With HSE06+D3, we obtain for C5H5FBrN in P2_1/m (under 1.5 GPa) an average volume per atom of 11.2 A^3/atom. Calculations on V2SnS5Te in P3m1 ((0001) plane strained biaxially by +1.5%, remaining dimensions unchanged) with vdW-DF2 yield a magnetic moment per atom of 0.22 Bohr magnetons per atom.